| Formula | Symmetry | Case | Method | Result |
|---|---|---|---|---|
| Ba$_4$HfO$_6$ | R$\bar{3}$c | Mn incorporated on the Hf sublattice (Mn$_{Hf}$) | the study of a defect (r2SCAN, against HSE06's band edges) | defect formation energy E$_f$ (E$_F$ at midgap, most favorable chemical potentials) 0.05 eV |
| HgGaSbTe | R3m | interstitial Co | the study of a defect (r2SCAN+rVV10, against HSE06's band edges) | defect formation energy E$_f$ (E$_F$ at midgap, most favorable chemical potentials) 1.99 eV; interstitial formation energy at mid-gap (elemental reference) 1.38 eV |
| B8 MgTe | - | Cl incorporated on the Te sublattice (Cl$_{Te}$) | the study of a defect (r2SCAN+rVV10, against HSE06's band edges) | defect formation energy E$_f$ (E$_F$ at midgap, most favorable chemical potentials) 0.01 eV |
| Sr2SnO4 | Cmce | interstitial Ag | the study of a defect (r2SCAN, against HSE06's band edges) | defect formation energy E$_f$ (E$_F$ at midgap, most favorable chemical potentials) 2.72 eV; interstitial formation energy at mid-gap (elemental reference) 2.72 eV |
| Ba$_5$Ge$_2$N$_6$ | C2/c | Zn incorporated on the Ge sublattice (Zn$_{Ge}$) | the study of a defect (r2SCAN, against HSE06's band edges) | defect formation energy E$_f$ (E$_F$ at midgap, most favorable chemical potentials) 1.72 eV; mid-gap defect formation energy minimised over sites and allowed chemical potentials 1.72 eV |
| C$_5$H$_4$O$_2$N$_4$ | P$\bar{1}$ | B incorporated on the C sublattice (B$_{C}$) | the study of a defect (r2SCAN+rVV10, against HSE06's band edges) | defect formation energy E$_f$ (E$_F$ at midgap, most favorable chemical potentials) 2.60 eV |
| cadmoselite (CdSe) | - | H interstitial (H$_{i}$) | the study of a defect (r2SCAN, against HSE06's band edges) | defect formation energy E$_f$ (E$_F$ at midgap, most favorable chemical potentials) 1.43 eV |
| N$_2$Pt | Pa$\bar{3}$ | Ti incorporated on the Pt sublattice (Ti$_{Pt}$) | the study of a defect (r2SCAN, against HSE06's band edges) | defect formation energy E$_f$ (E$_F$ at midgap, most favorable chemical potentials) 1.88 eV |
| ordered Mg$_{0.5}$Zn$_{0.5}$S | P$\bar{4}$m2 | Li interstitial (Li$_{i}$) | the study of a defect (r2SCAN, against HSE06's band edges) | defect formation energy E$_f$ (E$_F$ at midgap, most favorable chemical potentials) 0.06 eV; interstitial formation energy at mid-gap (elemental reference) -1.22 eV |
| Cu2HgSiTe3S | Cm | interstitial H | the study of a defect (r2SCAN+rVV10, against HSE06's band edges) | defect formation energy E$_f$ (E$_F$ at midgap, most favorable chemical potentials) 1.54 eV |
| Ag$_2$CdS$_4$Si | I$\bar{4}$2m | Pt incorporated on the Ag sublattice (Pt$_{Ag}$) | the study of a defect (r2SCAN, against HSE06's band edges) | defect formation energy E$_f$ (E$_F$ at midgap, most favorable chemical potentials) 1.83 eV |
| Ag$_2$CdS$_3$SiTe | Cm | Sn incorporated on the Te sublattice (Sn$_{Te}$) | the study of a defect (r2SCAN, against HSE06's band edges) | defect formation energy E$_f$ (E$_F$ at midgap, most favorable chemical potentials) 1.76 eV |